[hybrid DFT (HSE06)] cadmium zinc tin oxide Cd3ZnSn2O8 (space group Pm, monoclinic), neutral Sn-site vacancy (V_Sn) (site 1 of 2), 28-site supercell: calculated E_LUMO − E_HOMO = 0.741 eV, total spin moment m_s of the cell = 4 Bohr magnetons, maximum site-projected spin moment = 0.729 Bohr magnetons
[DD-r2SCANH] ScIn4N5 (space group Cm), neutral N interstitial, 30-atom cell: calculated E_LUMO − E_HOMO = 0.881 eV, total spin moment m_s of the cell = 1 Bohr magnetons, maximum site-projected spin moment = 0.327 Bohr magnetons
[vdW-DF3-opt2] indium aluminum arsenide In3AlAs4 (space group P-4m2, tetragonal), neutral In self-interstitial (In_i), 32-site supercell: calculated E_LUMO − E_HOMO = 0.000 eV
[r2SCAN+rVV10] In3Ga5P2As6 (space group P1, triclinic), substitutional Pb impurity at the Ga site (Pb_Ga) (site 1 of 5), 1 out of 10: calculated E_LUMO − E_HOMO = 0.000 eV